DFT results

Crystal	Method	Remark	Result
one Sb adatom on O/TiN(111) (θ_O = 1 ML, O on the sites of the next N layer)	r2SCAN+rVV10	an idealized termination	distance to the nearest O atom (at its lowest site) 2.05 Å; height above the clean surface's outermost atom (at its lowest site) 1.71 Å; Bader charge (at its lowest site) 1.31 e; magnitude of its Hirshfeld spin moment (at its lowest site) 0.77 μB
single N adatom on clean RuO2(110)	rev-vdW-DF2	-	distance to the nearest O atom (at the easiest hop's saddle) 1.65 Å; height above the clean surface's outermost atom (at the easiest hop's saddle) 0.48 Å; Bader charge (at the easiest hop's saddle) -0.25 e; magnitude of its Hirshfeld spin moment (at the easiest hop's saddle) 0.01 μB